DFT results

At the HSE06 hybrid DFT level, Mg on Hf's site next to Ti on Hf's site in monoclinic HfO2 (P21/c) (charge -1, spin 1/2, about C1 symmetry, nucleus: O with 2 Hf at 2.01 to 2.02 Å and 1 Mg at 2.09 Å, 2.7 Å from the atom with the most spin) (remark: this charge is never the stable one) shows a p-projected spin magnetization within the atom's PAW sphere of 0.038 electrons. At the HSE06 hybrid DFT level, N on O's site next to Sr on Zr's site in monoclinic ZrO2 (P21/c) (charge +2, spin 1/2, on the O site with 3 Zr at a mean 2.09 Å, about C1 symmetry, nucleus: N with 2 O at 1.34 to 1.36 Å and 2 Zr at 2.41 to 2.63 Å, part of the defect and with the most spin) shows a p-projected spin magnetization within the atom's PAW sphere of 0.470 electrons.